First-principles data

| compound | symmetry | case | method | remark | result |
|---|---|---|---|---|---|
| B19 TiPd | Pmma | (100) surface, 6.8 Å film | HSE12s | - | D(E) averaged from about 0.2 eV below to about 0.2 eV above E_F 0.983 states/eV per atom |
| Lu2Cu2In | P4/mbm | (100) surface, 7.2 Å film | DFT-PBEsol | doubtful | D(E) averaged from about 0.2 eV below to about 0.2 eV above E_F 0.824 states/eV per atom |
| Ta5Ru | C2/m, No. 12 | - | optB86b-vdW | - | D(E) averaged from about 0.2 eV below to about 0.2 eV above E_F 0.701 states/eV per atom |
| TaW2Mo(110) | Fm-3m, No. 225 | 4.5 Å slab | HSE03+SOC | - | D(E) averaged from about 0.2 eV below to about 0.2 eV above E_F 0.674 states/eV per atom |
| MnFe3Co3(11-20) | R3m, No. 160 | 6.1 Å slab | DFT-PBEsol | doubtful | D(E) averaged from about 0.2 eV below to about 0.2 eV above E_F 1.199 states/eV per atom; spin polarization ratio near the Fermi energy -40.60 %; maximum local spin moment 3.115 Bohr magnetons |
| Cs2TaF2Br4(110) | C2/m, No. 12 | 18.3 Å slab | DFT-r2SCAN | - | D(E) averaged from about 0.2 eV below to about 0.2 eV above E_F 0.541 states/eV per atom |
| Ti3In2(10-11) | R-3m, No. 166 | 7.8 Å slab | DFT-HSE06 | - | D(E) averaged from about 0.2 eV below to about 0.2 eV above E_F 0.413 states/eV per atom; spin polarization ratio near the Fermi energy -13.76 %; maximum local spin moment 1.283 Bohr magnetons |
| Sc4Ni2GaGe4(110) | C2/m, No. 12 | 11.4 Å slab | DFT-r2SCAN | - | D(E) averaged from about 0.2 eV below to about 0.2 eV above E_F 0.557 states/eV per atom |
| Ti3MoC4(100) | I4/mmm, No. 139 | 8.6 Å slab | DFT-PBEsol | - | D(E) averaged from about 0.2 eV below to about 0.2 eV above E_F 0.240 states/eV per atom |
| AgSn(110) | I4/m, No. 87 | 22.5 Å slab | DFT-r2SCAN | - | D(E) averaged from about 0.2 eV below to about 0.2 eV above E_F 0.332 states/eV per atom |
| La4Ag3Cu(110) | P4/mmm, No. 123 | 13.1 Å slab | DFT (LDA) | doubtful | D(E) averaged from about 0.2 eV below to about 0.2 eV above E_F 1.111 states/eV per atom |
| LaTa2Ru3 | P4/mmm, No. 123 | - | HSEsol+SOC | - | D(E) averaged from about 0.2 eV below to about 0.2 eV above E_F 0.548 states/eV per atom |
| ScAu8Ga2(001) | P-1, No. 2 | 14.8 Å slab | DFT-HSE06 | - | D(E) averaged from about 0.2 eV below to about 0.2 eV above E_F 0.266 states/eV per atom |
| YRu2GeSi | - | (100) film, about 8 Å thick, with Co for the outermost Ru | DFT-r2SCAN | doubtful | D(E) averaged from about 0.2 eV below to about 0.2 eV above E_F 0.408 states/eV per atom; spin polarization ratio near the Fermi energy -1.48 %; maximum local spin moment 1.781 Bohr magnetons |
| BaAgSn | P4/nmm | - | PBEsol+SOC | - | D(E) averaged from about 0.2 eV below to about 0.2 eV above E_F 0.663 states/eV per atom; modulus of rigidity (Hill average) 17.28 GPa; Hill Young's modulus E_H 44.82 GPa; C11 73.75 GPa; C12 17.54 GPa; C13 23.62 GPa |
| Ta5Fe(110) | P4/mmm, No. 123 | 9.0 Å slab | vdW-DF-cx | - | D(E) averaged from about 0.2 eV below to about 0.2 eV above E_F 1.079 states/eV per atom; spin polarization ratio near the Fermi energy 2.80 %; maximum local spin moment 0.850 Bohr magnetons |
| Ag3Cu2Al3 | P3m1, No. 156 | - | DFT-r2SCAN | - | D(E) averaged from about 0.2 eV below to about 0.2 eV above E_F 0.290 states/eV per atom |
| HfNbMn2 | P4/mmm | (110) surface, 6.5 Å film | DFT-r2SCAN | - | D(E) averaged from about 0.2 eV below to about 0.2 eV above E_F 0.698 states/eV per atom; spin polarization ratio near the Fermi energy -23.94 %; maximum local spin moment 3.064 Bohr magnetons |
| CoNiSi(001) | Pnma, No. 62 | 3.5 Å slab | DFT-HSE06 | - | D(E) averaged from about 0.2 eV below to about 0.2 eV above E_F 0.317 states/eV per atom; spin polarization ratio near the Fermi energy -7.35 %; maximum local spin moment 1.861 Bohr magnetons |
| V4NiGa | Cmmm, No. 65 | - | DFT (LDA) | - | D(E) averaged from about 0.2 eV below to about 0.2 eV above E_F 0.746 states/eV per atom |
| ordered Ba0.5Sr0.5Au2(100) | Immm, No. 71 | 4.7 Å slab | DFT-PBEsol | doubtful | D(E) averaged from about 0.2 eV below to about 0.2 eV above E_F 0.417 states/eV per atom |
| BaY3Ru | - | (001)-oriented slab, approximately 13 Å thick, indexed in the ordered unit cell, with Ca on the outermost Ba sites | DFT-PBEsol | - | D(E) averaged from about 0.2 eV below to about 0.2 eV above E_F 0.968 states/eV per atom; spin polarization ratio near the Fermi energy 9.74 %; maximum local spin moment 0.053 Bohr magnetons |
| NbCo4Al5 | P4/mmm | - | DFT-PBEsol | - | D(E) averaged from about 0.2 eV below to about 0.2 eV above E_F 0.522 states/eV per atom; modulus of rigidity (Hill average) 110.1 GPa; Hill Young's modulus E_H 274.9 GPa; C11 309.9 GPa; C12 115.9 GPa; C13 131.7 GPa |
| NbGa(001) | I4_1/amd, No. 141 | 14.8 Å slab | DFT-PBEsol | - | D(E) averaged from about 0.2 eV below to about 0.2 eV above E_F 0.628 states/eV per atom |
| LuNiAl2 | Cmcm | (001) surface, 6.8 Å film | DFT-r2SCAN | - | D(E) averaged from about 0.2 eV below to about 0.2 eV above E_F 0.669 states/eV per atom |
| Mg4PdAl(100) | I422, No. 97 | 10.1 Å slab | DFT-PBEsol | doubtful | D(E) averaged from about 0.2 eV below to about 0.2 eV above E_F 0.456 states/eV per atom |
| WNi2 | Immm | - | DFT-r2SCAN | - | D(E) averaged from about 0.2 eV below to about 0.2 eV above E_F 0.562 states/eV per atom; avg. Fermi velocity v_F 4.398 10⁵ m/s |
| U2W(100) | I4/mmm, No. 139 | 6.8 Å slab | r2SCAN+SOC | - | D(E) averaged from about 0.2 eV below to about 0.2 eV above E_F 2.196 states/eV per atom |
| Ti2NbPd | P4/mmm | (110) surface, 11.2 Å film | DFT (LDA) | - | D(E) averaged from about 0.2 eV below to about 0.2 eV above E_F 1.350 states/eV per atom |
| Hf2AgZn2 | P4/mbm | (101) surface, 10.2 Å film | MS1 | - | D(E) averaged from about 0.2 eV below to about 0.2 eV above E_F 0.764 states/eV per atom |
| AuCu2NiSn2(100) | C2/m, No. 12 | 13.0 Å slab | WC | - | D(E) averaged from about 0.2 eV below to about 0.2 eV above E_F 0.438 states/eV per atom |
| BaZn2Al(11-20) | R3m, No. 160 | 8.7 Å slab | rMS-RPBEl | doubtful | D(E) averaged from about 0.2 eV below to about 0.2 eV above E_F 0.452 states/eV per atom |